First-principles data

* α-Al2O3(0001) with mixed termination after chlorination, 5.1 terminal Cl and 5.1 bridging OH per square nanometre, surface Al atom (bonded to 3 O and Cl, and to O of the adsorbate; 1.9 Å below the adsorbate-free surface's top heavy atom; one of 2 alike) beside the adsorbed product of the step O-H* + Ti(OiPr)4 → O-Ti(OiPr)3* + iPrOH, surface concentration Γ = 0.73 nm⁻²: HSE06 ΔSCF on r²SCAN+rVV10 geometries (remark: its lab check passed, but had no case like this; its calibration, in a metal, may not carry over; the product may have lower forms) core-level Al 2p3/2 binding energy (from the vacuum level of the adsorbate-free surface, calibrated to one measured line) 81.59 eV
* reaction Ni(iPr-amd)* + H* → Ni* + HiPr-amd* on Al-terminated Ni2Al3(10-11), HiPr-amd: N,N'-diisopropylacetamidine, iPr-amd: N,N'-diisopropylacetamidinate: RPBE//rev-vdW-DF2 (remark: this method puts whole depositions too far uphill) reaction energy (each species adsorbed separately) 0.58 eV
* amorphous-phase LaAlO3, reaction La-O + H2 → La-H + H-O of one molecule with one La-O bond, at one representative 2.64 Å La–O bond, attacked La coordinated by 7 O, leaving O by 2 Al and 1 La at 92° and 113° to that bond: r²SCAN+rVV10 (remark: a learned potential made the glass; other bonds change too) zero-point correction to the energy of the molecule beside the bond before it reacts (relative to the free gas and the empty glass) 0.14 eV
* carborundum (P63mc, #186), substitutional As on the Si site at the Si-core 90° Shockley partial in the basal plane, 4H polytype, Burgers vector 1/3⟨1-100⟩, line along ⟨11-20⟩, glide plane (0001), core structure: glide set, with the double-period reconstruction, one defect per 12.3 Å of line: r2SCAN (remark: this method missed its lab check in Si) binding energy to the dislocation (positive if they attract, Fermi level 0.48 eV above the valence band) 0.95 eV, binding energy to the dislocation (positive if they attract, Fermi level 2.4 eV above the valence band) 1.12 eV
* (101) surface of α-cristobalite SiO2 with 4.9 Q³ silanols/nm², band of the Si-O stretch of OH bonded to Si (mixed with the motion of the slab's own bonds; bend of OH bonded to Si; the higher in wavenumber of 2 such; 2 modes per cell) at the reacting site after the step O-H* + SiMe3(NEt2) → O-SiMe2(NEt2)* + CH4, simulation cell of 1.6 nm²: r²SCAN+rVV10 (remark: not checked against measurements; the product may have lower forms) infrared intensity (per cell, field normal to the surface) 94 km/mol
* bare, unpassivated (001) surface of the monoclinic polymorph of HfO2, O atom (bonded to H and O, and to Hf of the surface) of intact adsorbed H2O2, surface concentration Γ = 0.95 nm⁻²: r²SCAN+rVV10 (remark: the surface is metastable, as it has a lower form; at best metastable, as a reacted form is lower; a bond of the surface opens) bond length O-H 0.97 Å, bond length O-O 1.45 Å, bond length O-Hf (to the surface) 2.19 Å, height above the adsorbate-free surface's top heavy atom 1.1 Å
* reaction C2H2* → 2 CH* on Al-terminated D023-ZrAl3(110): harmonic transition-state theory on optB88-vdW//rev-vdW-DF2 (remark: the same calculation in rev-vdW-DF2 missed its lab check on barriers) log10 of the forward rate constant in s⁻¹ (200 °C) 3.0, log10 of the forward rate constant in s⁻¹ (300 °C) 4.8, log10 of the forward rate constant in s⁻¹ (400 °C) 6.1, log10 of the backward rate constant in s⁻¹ (300 °C, per site at unit coverages) 3.3, log10 of the reaction probability per collision from the gas (300 °C) 0.0
* RuCl2(CO)3* → RuCl2(CO)2* + CO* on H-precovered, Al-terminated RuAl(100) (13.0 H/nm²), A = 1.07 nm²: harmonic transition-state theory on r²SCAN+rVV10//rev-vdW-DF2 (remark: the same calculation in rev-vdW-DF2 missed its lab check on clean surfaces' barriers; the layer rearranges into a higher form than its reference, and a lower one may exist; it may split as it lands; the barrier may be too high, as the path starts above the reactants' lowest state; may be too fast, as any rise to the separated fragments isn't counted) log10 of the forward rate constant in s⁻¹ (200 °C) 5.3, log10 of the forward rate constant in s⁻¹ (300 °C) 6.8, log10 of the forward rate constant in s⁻¹ (400 °C) 7.8
* interstitial H in non-crystalline Ga-Sn oxide of metal ratio Ga:Sn = 1:1, EF − E_CBM = 0, Δμ = 0 with respect to ½H2: DD-PBE0 (remark: a learned potential made the glass; not checked against measurements; some of its traps are shallow in r2SCAN, and may ionise in a larger cell) standard deviation over sites of the formation energy (charge -1) 0.41 eV
* amorphous oxide of In and Zn in the atomic ratio 2:1, Zn atom (bonded to 4 O at 1.92 to 2.05 Å), pristine, quenched model 8: LAK on r²SCAN geometries (remark: such values missed their lab check; a learned potential made the glass) quadrupole coupling C_Q of ⁶⁷Zn 25.1 MHz
* a single Ag adatom at a close-packed step of V(110): transition-state theory on PBEsol (remark: the same calculation in r2SCAN+rVV10 missed its lab check on barriers) rate per path of descending the step by a hop (25 °C) 17 s⁻¹, rate per path of descending the step by a hop (100 °C) 2800 s⁻¹, rate per path of descending the step by a hop (250 °C) 890000 s⁻¹, rate per path of descending the step by a hop (400 °C) 2.2e+07 s⁻¹
* wurtzite aluminium nitride, zirconium at the aluminum position paired with an aluminum vacancy (Zr_Al–V_Al), charge -1, spin 1/2, about C1 symmetry, nucleus: Al with 4 N at 1.86 to 1.89 Å, 1.89 Å from the atom with the most spin: HSE06 (remark: the isotropic part lacks core polarization) principal ²⁷Al hyperfine value (smallest in size) -23.3 MHz, principal ²⁷Al hyperfine value (middle in size) -26.8 MHz, principal ²⁷Al hyperfine value (largest in size) -27.3 MHz
* MgZn7Se8 (F-43m, #216), bismuth at the selenium position (Bi_Se), ordered alloy, 16e, Zn×4 at 2.47 Å on average: r2SCAN distance from the Bi atom to its nearest neighbour, Zn (charge +1) 2.63 Å, displacement of the Bi atom from the lattice site (charge +1) 0.05 Å, distance from the Bi atom to its nearest neighbour, Zn (charge 0) 2.61 Å, displacement of the Bi atom from the lattice site (charge 0) 0.06 Å, distance from the Bi atom to its nearest neighbour, Zn (charge -1) 2.56 Å, displacement of the Bi atom from the lattice site (charge -1) 0.01 Å
* Sc,W-codoped polar orthorhombic HfO2 (Pca2₁) with 12.5% Sc and 6.25% W on the cation sites, zero stress, single Hf26Sc4W2O64 SQS, homogeneous polarization switching via the tetragonal phase: HSE06 on r²SCAN+rVV10 geometries (remark: the tetragonal structure is distorted) calculated band gap (at the transition state) 4.1 eV
* reaction Si(CH3)(N(C(CH3)(NCH3))(CH3))* → Me-amd* + SiCH3* on Co(0001), Me-amd: N,N'-dimethylacetamidinate: harmonic transition-state theory on RPBE//rev-vdW-DF2 log10 of the forward rate constant in s⁻¹ (200 °C) 10.7, log10 of the forward rate constant in s⁻¹ (300 °C) 11.1, log10 of the forward rate constant in s⁻¹ (400 °C) 11.4, log10 of the backward rate constant in s⁻¹ (300 °C, per site at unit coverages) 8.2
* reaction 2 MoOCl4(g) + B2H6(g) → Mo(s) + MoO2Cl2(g) + 2 BCl3(g) + 3 H2(g): r²SCAN+rVV10//rev-vdW-DF2 (remark: this method missed its lab check, putting depositions too far uphill) electronic reaction energy -1.61 eV, reaction free energy with each gas at 1 bar (200 °C) -3.75 eV, reaction free energy with each gas at 1 bar (300 °C) -4.11 eV, reaction free energy with each gas at 1 bar (400 °C) -4.48 eV